VTaO5 [Cmcm, orthorhombic] | PBEsol (remark: doubtful) | hole eff. mass (directional harmonic avg.): 2.249 m₀
BiSbGa2Te6, isolated sheet | LDA | hole eff. mass (directional harmonic avg.): 0.666 m₀
Bi2Cd3S2Cl8 [C2/m, monoclinic] | PBE+D3(BJ) | hole eff. mass (directional harmonic avg.): 1.733 m₀
H2HfMoO6 [R-3, rhombohedral] | PBE | hole eff. mass (directional harmonic avg.): 0.705 m₀
HfMnO2Br2 [Cmm2, orthorhombic] | vdW-DF-cx (remark: doubtful) | hole eff. mass (directional harmonic avg.): 1.805 m₀
Hg3ZnS3Se [Pm], on the lattice of Cd3ZnS3Se | r2SCAN (remark: doubtful: the gap is so narrow that the bands may be inverted) | hole eff. mass (directional harmonic avg.): 0.117 m₀
Zr3HfS8 [P-43m, cubic] | PBEsol (remark: doubtful) | hole eff. mass (directional harmonic avg.): 0.661 m₀
TiSnPb2O6 [R3m, rhombohedral] | PBE+rVV10L | hole eff. mass (directional harmonic avg.): 0.880 m₀
GeSc2Se2Te2 [I-4m2, tetragonal] | PBE (remark: doubtful) | hole eff. mass (directional harmonic avg.): 0.285 m₀
Mo2WS4Se2 [Cm, monoclinic], +1.5% uniaxial deformation along [010] | PBE+D3(BJ) | hole eff. mass (directional harmonic avg.): 0.704 m₀ | strain energy: 2.401 meV/atom | longitudinal stress in uniaxial tension (+) or compression (−): 2.896 GPa
NbTaAlYO8 [P2, monoclinic] | r2SCAN | hole eff. mass (directional harmonic avg.): 1.922 m₀
Zn5Mg3S8 [Pm, monoclinic] | PBE | hole eff. mass (directional harmonic avg.): 0.525 m₀
BiCa2Br [P-6m2, hexagonal] | PBE | hole eff. mass (directional harmonic avg.): 0.199 m₀
ZrHfS4, isolated sheet, uniaxially strained by +1.6% along a shortest lattice vector | PBEsol | hole eff. mass (directional harmonic avg.): 0.241 m₀ | strain energy: 2.216 meV/atom | uniaxial stress (tension positive): 1.213 N/m
YGaAl2O6 [R32] | PBE (remark: doubtful) | hole eff. mass (directional harmonic avg.): 0.802 m₀
VNbLi2F6 [R3, rhombohedral], shear strain of +3.38% between the [0001] and [11-20] directions | r2SCAN (remark: doubtful) | hole eff. mass (directional harmonic avg.): 3.176 m₀
GeSi4C5 [I-4] | PBEsol | hole eff. mass (directional harmonic avg.): 0.467 m₀
ZrSiC2 [R3m, rhombohedral] | PBEsol | hole eff. mass (directional harmonic avg.): 0.785 m₀
LuCaBaAsO6 [P4_2/mmc, tetragonal] | PBE+D3 (remark: doubtful) | hole eff. mass (directional harmonic avg.): 1.502 m₀
AlBN2 [P-6m2, hexagonal], 1.5 GPa | PBE+D3(BJ) | hole eff. mass (directional harmonic avg.): 1.846 m₀
TiZrSr2O6 [P4/mcc, tetragonal] | PBE (remark: doubtful) | hole eff. mass (directional harmonic avg.): 2.251 m₀
SnGe2SiO8 [C2/m] | r²SCAN+D3(BJ) | hole eff. mass (directional harmonic avg.): 1.373 m₀
In2ScYN4 [Pm, monoclinic] | LAK | hole eff. mass (directional harmonic avg.): 0.670 m₀
Mn2Ca3O7 [Cmc2_1, orthorhombic], +3% uniaxial deformation along [001] | r2SCAN (remark: doubtful) | hole eff. mass (directional harmonic avg.): 3.688 m₀
In2Ba3O3Se3 [Imm2, orthorhombic] | PBE+D3 (remark: doubtful) | hole eff. mass (directional harmonic avg.): 0.608 m₀
Al2Ga4P3As3 [Cm, monoclinic], +3% [010] uniaxial strain, lateral dimensions fixed | PBE | hole eff. mass (directional harmonic avg.): 0.179 m₀ | strain energy: 7.698 meV/atom | longitudinal stress in uniaxial tension (+) or compression (−): 3.722 GPa
SnTi2Pb3O9 [P4mm, tetragonal] | PBEsol | hole eff. mass (directional harmonic avg.): 0.574 m₀
In8P7As [Cm, monoclinic], -3% (010) biaxial strain, out-of-plane dimension fixed | PBE | hole eff. mass (directional harmonic avg.): 0.141 m₀ | strain energy: 22.62 meV/atom | average in-plane stress (tensile positive): -4.768 GPa
NiNa2F6 [Fm-3m, cubic] | PBEsol (remark: doubtful) | hole eff. mass (directional harmonic avg.): 4.572 m₀
SnCdO3 [C2/m, monoclinic], (001) biaxial strain, ε = -2% | PBE (remark: doubtful) | hole eff. mass (directional harmonic avg.): 2.139 m₀
BiNa2SbO6 [R3, rhombohedral], (0001) biaxial strain, ε = -0.5% | PBE (remark: doubtful) | hole eff. mass (directional harmonic avg.): 6.782 m₀
Ti3HfO8 [P2/m, monoclinic], (100) biaxial strain, ε = -1.5% | GFN1-xTB (tight binding) | hole eff. mass (directional harmonic avg.): 0.938 m₀ | strain energy: 3.141 meV/atom | average in-plane stress (tensile positive): -3.385 GPa